First-principles data

## the reaction Rh(CH2CHCH2)3(g) + 3/2 CH3OH(g) → Rh(s) + 3 CH3CHCH2(g) + 3/2 HCHO(g)
rev-vdW-DF2 results
remark: this method missed its lab check, putting depositions too far uphill
reaction energy (electronic): -0.20 eV
reaction free energy at 200 °C with each gas at 1 bar: -2.13 eV
reaction free energy at 300 °C with each gas at 1 bar: -2.49 eV
reaction free energy at 400 °C with each gas at 1 bar: -2.85 eV

## α-Al2O3, hydrogen–zinc defect pair (H_i–Zn_Al), charge +1, spin 1/2, about C1 symmetry, nucleus: O with 3 Al at 1.89 to 1.98 Å, with the most spin
HSE06 results
p-projected spin magnetization within the atom's PAW sphere: 0.596 electrons